| Compound | Symmetry | measured | Functional | Result |
|---|---|---|---|---|
| TlNbS3 | Cmc21, No. 36 | - | r2SCAN | density 5.16 g/cm^3; cohesive energy (E_coh) 4.33 eV/atom |
| La3Au3As4 | P-3m1, No. 164 | - | r2SCAN+rVV10 | density 8.31 g/cm^3; cohesive energy (E_coh) 4.70 eV/atom; electronic density of states at the Fermi level N(EF) 0.194 per eV per atom |
| SrMnNiAs2 | P4/nmm, No. 129 | - | r2SCAN | density 5.80 g/cm^3; energy above the lowest-energy combination of other phases 12 meV atom⁻¹; cohesive energy (E_coh) 3.90 eV/atom; electronic density of states at the Fermi level N(EF) 0.39 per eV per atom |
| Ti8O11 | Cm, No. 8 | - | r2SCAN+U | density 4.45 g/cm^3; energy above the lowest-energy combination of other phases 59 meV atom⁻¹; electronic density of states at the Fermi level N(EF) 0.12 per eV per atom |
| LuRhPdSn | F-43m | - | r2SCAN | density 11.63 g/cm^3; energy above the lowest-energy combination of other phases 31 meV atom⁻¹; cohesive energy (E_coh) 5.13 eV/atom; electronic density of states at the Fermi level N(EF) 0.55 per eV per atom |
| BiCu2BS4 | Ama2, No. 40 | - | PBE | density 5.49 g/cm^3; energy above the lowest-energy combination of other phases 49 meV atom⁻¹; cohesive energy (E_coh) 3.78 eV/atom |
| LiFe5O8 | F-43m, No. 216 | Li0.5Fe2.5O4 (P4332): density = 4.75 g/cm³ (ordered structure, x-ray) | r2SCAN+U | density 4.64 g/cm^3; energy above the lowest-energy combination of other phases 49 meV atom⁻¹ |
| Re6Al3As | P4/nmm, No. 129 | - | r2SCAN | density 14.22 g/cm^3; energy above the lowest-energy combination of other phases 101 meV atom⁻¹; cohesive energy (E_coh) 6.10 eV/atom; electronic density of states at the Fermi level N(EF) 0.55 per eV per atom |
| MnO | I-4m2, No. 119 | MnO (manganosite, Fm-3m): density = 5.365 g/cm³ (from cell volume) | r2SCAN+U | density 4.46 g/cm^3; energy above the lowest-energy combination of other phases -59 meV atom⁻¹ |
| Li2Si2O5 | I222, No. 23 | Li2Si2O5 (phase not stated): density = 2.454 g/cm³ | r2SCAN | density 2.52 g/cm^3; cohesive energy (E_coh) 5.73 eV/atom |
| Cs3LuF6 | P21/c, No. 14 | - | r2SCAN | density 4.89 g/cm^3; energy above the lowest-energy combination of other phases 8 meV atom⁻¹; cohesive energy (E_coh) 4.71 eV/atom |
| MnO(OH) | P21 | MnO(OH) (manganite, P21/c): density = 4.3 g/cm³ (specific gravity) | r2SCAN+U+rVV10 | density 4.41 g/cm^3 |
| Ta4O7Cl5 | Pmmm, No. 47 | - | r2SCAN | density 3.51 g/cm^3; energy above the lowest-energy combination of other phases 45 meV atom⁻¹; cohesive energy (E_coh) 6.12 eV/atom |
| CaMg2N2 | P-3m1, No. 164 | - | PBE | density 2.89 g/cm^3; cohesive energy (E_coh) 3.88 eV/atom |
| KAg2P3 | C2/c, No. 15 | - | r2SCAN+rVV10 | density 4.56 g/cm^3; cohesive energy (E_coh) 3.16 eV/atom |
| Cu2O | Pn-3m, No. 224 | density = 6.14 g/cm³ (cuprite, 298 K, specific gravity), cohesive energy = 3.7721 eV per atom (0 K) | r2SCAN | density 6.21 g/cm^3; energy above the lowest-energy combination of other phases 18 meV atom⁻¹; cohesive energy (E_coh) 4.03 eV/atom |